Simulation summary

hexagonal MoN3Ta2 (space group P-62m), (10-11) face, thickness t = 9.7 Å by HSE => electron work function 4.03 eV
MgMnIn4S8 (space group R3m), Cl substituting for S (next to 3 In and 1 Mg), 1 in 16 by r²SCAN (remark: not the ground state) => substitution energy 0.15 eV
monoclinic As4MoV (space group Cm) by GGA-PBEsol => incompressibility 145 GPa
triclinic CoNiPd2Sb8 (space group P-1) by GGA-PBEsol => volume 21.1 Å³ per atom
orthorhombic In2S4Sc (space group Imma), neutral missing scandium atom (v_Sc), 28 atoms per supercell by HSE => average DOS within approximately ±0.4 eV of the Fermi level 0.155 states/eV per atom
Ag2SiTe3 (space group Cmc21) by mTASK => conduction-band effective mass 0.20 mₑ
monoclinic Cd3S3Se2TeZn3 (space group Cm) by HSE => volume 25.2 Å³ per atom
cubic perovskite Cl3CsMn, bismuth substituting for manganese (Bi_Mn), 1/8 substitution by MS-B86bl => total spin moment m_s of the cell 4.002 Bohr magnetons, largest local spin magnetic moment μ_spin 4.508 Bohr magnetons